At the HSE06 ΔSCF on r2SCAN+rVV10 geometries level, a C atom (in C2H6In; bonded to 3 H and In; one of 2 alike) of the adsorbed product of the step O-H* + InMe3 → O-InMe2* + CH4 on hydroxylated wurtzite ZnO(10-10) (OH_t 3.0 nm⁻², OH_br 3.0 nm⁻², H2O 3.0 nm⁻²) (0.75 nm⁻² coverage) (remark: not checked against measurements; the product may have lower forms) shows a core-level C 1s binding-energy shift (relative to C bonded to 3 H and In in gaseous InMe3) of -0.62 eV. According to r2SCAN ΔSCF on r2SCAN+rVV10 geometries, a C atom (bonded to H and 2 C) of intact adsorbed hexafluoroacetylacetone (enol) on bare (010) β-Ga2O3 (0.73 nm⁻² coverage) (remark: not checked against measurements; the surface is metastable, as it has a lower form; at best metastable, as a reacted form is lower; a bond of the surface opens) has a core-level C 1s binding-energy shift (relative to C bonded to H and 2 C in gaseous Hhfac) of -1.00 eV, an initial-state part of the C 1s shift (relative to C bonded to H and 2 C in gaseous Hhfac) of 0.37 eV and a final-state (screening) part of the C 1s shift (relative to C bonded to H and 2 C in gaseous Hhfac) of -1.37 eV. According to r2SCAN ΔSCF on r2SCAN+rVV10 geometries, a C atom (in C12H10Co2O6; bonded to O and Co, and to N of the surface; one of 2 alike) of reacted dicobalt hexacarbonyl tert-butylacetylene (rearranged) on bare, unpassivated (10-10) AlN (0.59 nm⁻² coverage) (remark: not checked against measurements; other products may be lower; less sure, as electrons probably drifted into a level that the hole pulls down) has a core-level C 1s binding-energy shift (relative to C bonded to O and Co in gaseous CCTBA, a mean over 6 such atoms) of -1.24 eV and a final-state (screening) part of the C 1s shift (relative to C bonded to O and Co in gaseous CCTBA, a mean over 6 such atoms) of -1.82 eV. At the r2SCAN ΔSCF on r2SCAN+rVV10 geometries level, a C atom (in C4H10AlO; bonded to 3 H and Al) of the adsorbed product of the step Si-H* + AlMe2(OiPr) → Si-AlMe(OiPr)* + CH4 on Si0.5Ge0.5(100)-(2×1), with one H on each dimer atom (coverage 0.82 per nm²) (remark: not checked against measurements; one random arrangement of the alloy; the product may have lower forms) shows a core-level C 1s binding-energy shift (relative to C bonded to 3 H and Al in gaseous AlMe2(OiPr)) of -1.27 eV, an initial-state part of the C 1s shift (relative to C bonded to 3 H and Al in gaseous AlMe2(OiPr)) of 0.37 eV and a final-state (screening) part of the C 1s shift (relative to C bonded to 3 H and Al in gaseous AlMe2(OiPr)) of -1.64 eV. At the RPBE ΔSCF on r2SCAN+rVV10 geometries level, a C atom (in C8H20N2Si; bonded to 2 H, N and C; C-N 1.50 Å, C-C 1.52 Å; one of 2 alike) of reacted SiH2(NEt2)2 (split into C8H20N2Si (on O and Ru) and 2 × H (on Ru)) on O-precovered Ru(0001) (0.25 ML, hcp sites, 2×2) (0.57 nm⁻² coverage) (remark: not checked against measurements; other products may be lower) shows a core-level C 1s binding-energy shift (relative to C bonded to 2 H, N and C in gaseous SiH2(NEt2)2, after adding the adsorbate-free surface's work function) of -0.65 eV. According to PBEsol ΔSCF on r2SCAN+rVV10 geometries, a C atom (in C6H18N3Sn; bonded to 3 H and N; C-N 1.48 Å; one of 2 alike) of reacted Sn(NMe2)4 (split into C6H18N3Sn (on In) and C2H6N (on P)) on bare, unpassivated (110) InP (0.68 nm⁻² coverage) (remark: not checked against measurements; other products may be lower) has a core-level C 1s binding-energy shift (relative to C bonded to 3 H and N in gaseous Sn(NMe2)4) of -0.69 eV. According to r2SCAN ΔSCF on r2SCAN+rVV10 geometries, a C atom (in C4H9Si; bonded to 3 H and Si) of reacted SiMe4 (split into C4H9Si (on Si) and 3 × H (on N)) on bare (0001) β-Si3N4 (0.67 nm⁻² coverage) (remark: not checked against measurements; the surface is metastable, as it has a lower form; other products may be lower) has a core-level C 1s binding-energy shift (relative to C bonded to 3 H and Si in gaseous SiMe4) of 0.08 eV, an initial-state part of the C 1s shift (relative to C bonded to 3 H and Si in gaseous SiMe4) of 1.10 eV and a final-state (screening) part of the C 1s shift (relative to C bonded to 3 H and Si in gaseous SiMe4) of -1.02 eV. According to r2SCAN ΔSCF on r2SCAN+rVV10 geometries, a C atom (in C2H5Zn; bonded to 2 H, C and Zn) of the adsorbed product of the step O-H* + ZnEt2 → O-ZnEt* + C2H6 on (110)-oriented GaAs whose outermost Ga atoms each carry one OH and whose outermost As atoms each carry one H (0.74 nm⁻² coverage) (remark: not checked against measurements; the surface is metastable, as it has a lower form; the product may have lower forms) has a core-level C 1s binding-energy shift (relative to C bonded to 2 H, C and Zn in gaseous ZnEt2) of -1.20 eV, an initial-state part of the C 1s shift (relative to C bonded to 2 H, C and Zn in gaseous ZnEt2) of 0.12 eV and a final-state (screening) part of the C 1s shift (relative to C bonded to 2 H, C and Zn in gaseous ZnEt2) of -1.32 eV.